Calculated properties

splitting of adsorbed SiClI2 into adsorbed SiClI and one iodine adatom on the silicon-terminated (210) face of HfSi (axis lengths b < c < a) by r²SCAN+rVV10//rev-vdW-DF2 (remark: the same calculation in rev-vdW-DF2 missed its lab check) -> activation barrier relative to the adsorbed reactant 0.07 eV
amorphous InGaZnO_x (In/Ga/Zn molar ratio 1/1/2), Ga atom (neighbours O at 1.83, 1.83, 1.86 and 1.88 Å; nearest metal In at 3.18 Å; 7.27 Å from the defect) at an O vacancy (charge +1; the missing O was bonded to 2 Ga and 1 Zn; nearest metals Ga at 1.9 Å, Zn at 2.3 Å, Ga at 2.4 Å, Zn at 3.1 Å and Ga at 3.5 Å) by LAK on r²SCAN geometries (remark: a learned potential made the glass; this form is never the stable one in HSE06) -> site-projected s spin magnetisation (PAW sphere) 0.006 electrons, spin-up minus spin-down p occupancy of the atom's PAW sphere 0.008 electrons, l = 2 spin population in the atom's PAW augmentation sphere 0.001 electrons
an As vacancy near the interface of pseudomorphic In0.5Al0.5As on In0.5Ga0.5As(001), 6.6 Å into the In0.5Ga0.5As from interface 1, at a site bonded to 2 Ga + 2 In by DFT-HSE06 (remark: one site in one model) -> net spin moment of the cell at charge +1 0.00 μ_B, shortest In-In distance across the vacancy in charge state +1 3.05 angstrom
bare Ta(110) substrate, ordered monolayer of the phosphonic acid C12H24F3O3P (R-PO(OH)2 → RPO3H* + ½ H2, R = 12,12,12-trifluorododecyl), 4.35 molecules per nm², 1 per cell by optB88-vdW on rev-vdW-DF2 geometries (remark: this kind of calculation missed its lab check; such changes were mostly too negative; noisy by about 0.05 eV) -> work function shift relative to the uncoated surface -0.67 eV
niobium trialuminide (NbAl3) in I4/mmm, tetragonal, rhenium-on-niobium substitution (Re_Nb) by DFT-r2SCAN -> net Bader charge of rhenium -3.68 e, Re magnetic moment 0 μ_B, trace of the relaxation volume tensor -6.7 Å3, nearest Re–Al separation 2.68 angstrom
isolated Cu adatom on Al(111) with 25% Bi in the top layer by transition-state theory on r²SCAN+rVV10 (remark: not checked against measurements; the adatom is metastable, as it's lower once it enters or rearranges the surface; the adatom is partly embedded, or the surface buckles under it; the added element's arrangement is assumed; the prefactor is assumed, and may be tenfold off; only a scale, as the barrier is under 3 kT) -> exchange frequency per pathway with a surface atom at 100 °C 5e+11 s⁻¹, exchange frequency per pathway with a surface atom at 250 °C 1.5e+12 s⁻¹, exchange frequency per pathway with a surface atom at 400 °C 3.1e+12 s⁻¹
aqueous oxidation of the Si-Si bond of Si(OH)-Si at a corner of a ten-atom cage cut from silicon and capped with H, as on a (111) face (a cluster model of silicon) by peracetic acid with HF, 3 further explicit waters, etchant at 1 mol/L, its parts already together, multistep oxidation by LC-ωPBE-D3(BJ)/SMD//B3LYP-D4 (remark: this method missed its lab check) -> Gibbs free energy of the reactant complex relative to the separated reactants at 25 °C 12.0 kJ mol⁻¹, free energy of TS1 with respect to the isolated reactants at 25 °C (Si–O formation with 2 H transfers) 80.6 kJ mol⁻¹, G_rel of the intermediate (adduct, 25 °C, separated reactants as reference) 68.2 kJ mol⁻¹, free energy of the second transition state (formation of the Si-O bond with cleavage of the Si-Si and O-O bonds) with respect to the isolated reactants at 25 °C 106.2 kJ mol⁻¹, Gibbs energy ΔG of the post-reactive complex relative to the reactants at infinite separation (25 °C) -480.9 kJ mol⁻¹
diamond-cubic Ge in Fd-3m, Bi on Ge's site next to S on Ge's site, at the measured lattice, charge -1, Cs symmetry, local vibrational mode: the 2nd highest of 2 by DFT-r2SCAN (remark: less sure, as it changed much with one k-point) -> fraction of the mode's kinetic energy on a Ge atom 2.27 Å from the defect's S atom (larger fraction of 2 such atoms) 0.21, lower of the kinetic energy distribution (KED) fractions for the 2 germanium atoms 2.27 Å from the defect's sulfur 0.21, KE(defect S)/KE(mode) 0.12, mode kinetic energy fraction on the larger contributor of 2 nearby Ge atoms 0.08, fraction of the mode's kinetic energy on a nearby Ge atom (smaller contribution of 2 such atoms) 0.08
the reaction SiH2I2* → SiH2I* + I* on Si-terminated PtSi(011) (axes b < a < c) precovered with 17.7 Pt per nm², 1.58 nm² cell by harmonic transition-state theory on rev-vdW-DF2 (remark: this method missed its lab check on clean surfaces' barriers; the saddle is mainly another motion than the bond's breaking; further bonds break past the saddle) -> log10 of the reactive uptake coefficient per gas-surface collision at T = 300 °C 0.0
diamond(100)-(2×1), with one H on each dimer atom, etch step (*C)2(*CH)CH + F2(g) → (*C)2CHF + *CHF (F2 breaking the C-C dimer bond), 1.01 nm² cell by r²SCAN+rVV10 -> zero-point vibrational energy correction to the reaction energy, separated reactants to product 0.18 eV
amorphous InGa3Zn2O8 capped with amorphous Al2O3, O atom (bonded to 1 Al at 1.77 Å, 1 Ga at 1.88 Å and 1 Zn at 1.99 Å; bonded to the added Al; 1.5 Å into the amorphous InGa3Zn2O8 from the interface) at Al on Ga's site (charge 0; 2.1 Å into the amorphous InGa3Zn2O8 from the interface) in a stack by HSE06 ΔSCF (remark: atoms' shifts narrowly missed their lab check; one small model of the interface) -> ΔE_B(O 1s) relative to the same atom in the defect-free system 0.02 eV
initially bare GaAs(110) surface at HBr coverage of 2.2 nm⁻², removal of one surface atom as GaBr3(g), 1.35 nm² cell by RPBE//r²SCAN+rVV10 (remark: not checked against measurements; an upper bound) -> E_removal (easiest site found, any ligands from the surface) 1.64 eV
AlH3Cl* → AlH2Cl* + H* step on the (101) face of Al/Cu-terminated θ-CuAl2 by harmonic transition-state theory on optB88-vdW//rev-vdW-DF2 (remark: the same calculation in rev-vdW-DF2 missed its lab check on barriers) -> log10(k_1/s⁻¹), forward step, T = 200 °C 10.0, log10(k_1/s⁻¹), forward step, T = 300 °C 10.5, log10(k_1/s⁻¹), forward step, T = 400 °C 10.9, log10 of the site-normalized backward rate constant in s⁻¹ at unit coverages, 300 °C 7.4
reactant complex of the gas-phase protolysis Ti(CH3CH(CH3)O)4 + HCl → Ti(CH3CH(CH3)O)3Cl + CH3CH(CH3)OH, singlet by ωB97X-D3(BJ) -> H-O bond distance (bond that forms during the reaction) 1.63 angstrom, MBO of the H–O bond that forms in the reaction 0.08
an extra O atom in amorphous Ru46W28N26, mean over cells by DFT-r2SCAN (remark: not checked against measurements; leaves out a cell with no converged saddle; a learned potential made the glass) -> zero-point correction to the activation energy of permeation (from triplet O2 gas) 0.03 eV
amorphous In-Ga oxide (In:Ga = 2:1), In atom (neighbours O at 2.09, 2.11, 2.15, 2.16, 2.24 and 2.34 Å; nearest metal Ga at 3.10 Å), defect-free, quenched sample 5 by HSE06 ΔSCF on r²SCAN geometries (remark: not checked against measurements; a learned potential made the glass) -> In 3d chemical shift in binding energy, referenced to the average of all In sites in the defect-free film -0.32 eV